Crystal	Symmetry	Case	Functional	Mean transverse strain ε_trans [%]
GaCuS2	P4/mmm, #123	under uniaxial strain of -2.4% in the [001] direction	PBE+D3(BJ)	0.542